DFT results

- O vacancy with added NH near the interface of amorphous HfO2 on amorphous InGaZn4O7, 0.6 Å into the amorphous InGaZn4O7 from interface 1: TASK (remark: one site in one model; a metastable level in HSE06; the passivant doesn't stay bonded at the defect; includes a wider rearrangement of the stack; the same calculation in HSE06 missed its lab check) transition level above valence band of amorphous InGaZn4O7 (+4/+3) 1.05 eV
- interstitial O near the a-Al2O3/a-InGaZn4O7 interface, 0.7 Å into the amorphous Al2O3 from interface 1, bonded to 1 Al + 3 Zn at charge +1, bonded to 1 Al + 1 Ga + 1 Zn at charge -2: HISS (remark: one site in one model; a metastable level in HSE06; not converged with the cell's size; the same calculation in HSE06 missed its lab check) transition level above valence band of amorphous InGaZn4O7 (-1/-2) 1.43 eV